Simulation summary

Compound; Symmetry; Method; Result
UPdSi; Pnma; DFT (r2SCAN); "electrons per atom (filled shells, Si 3p) 2.8; band centre from the Fermi level (filled shells, Si 3p) -2.81 eV"
Cs₂AgCl₃ (cesium silver chloride); Pnma; r2SCAN+rVV10 shifted to the HSE06 gap; "refractive index at 589 nm (along a) 1.71; refractive index at 589 nm (along b) 1.73; refractive index at 589 nm (along c) 1.71"